First-principles data

[RPBE on r2SCAN geometries] Ga_Ta in a-Ni50Ta50, unweighted average over sites (remark: not checked against measurements; a learned potential made the glass; only 2 sites gave a value; sites were chosen for an easy hop of the host's atom): solute–vacancy binding energy for an adjacent Ta vacancy (positive = attraction) = 0.04 eV, ΔE‡ for the hop into a neighboring Ta vacancy = 0.23 eV
[RPBE on r2SCAN geometries] Na on Ta's site in amorphous Ta50Si20N30, mean over sites (remark: not checked against measurements; a learned potential made the glass; only 2 sites gave a value; sites were chosen for an easy hop of the host's atom): solute–vacancy binding energy for an adjacent Ta vacancy (positive = attraction) = 0.38 eV
[RPBE on r2SCAN geometries] Rh_Ta in a-Ta50N32O18, unweighted average over sites (remark: not checked against measurements; a learned potential made the glass; only 2 sites gave a value; sites were chosen for an easy hop of the host's atom): solute–vacancy binding energy for an adjacent Ta vacancy (positive = attraction) = -0.63 eV
[RPBE on r2SCAN geometries] V on Ta's site in amorphous Ta2N, mean over sites (remark: not checked against measurements; a learned potential made the glass; sites were chosen for an easy hop of the host's atom): solute–vacancy binding energy for an adjacent Ta vacancy (positive = attraction) = -0.10 eV, ΔE‡ for the hop into a neighboring Ta vacancy = 0.51 eV, vacancy-mechanism activation energy referenced to Ta self-diffusion, ΔE_m − E_b with E_b positive for attraction = -0.06 eV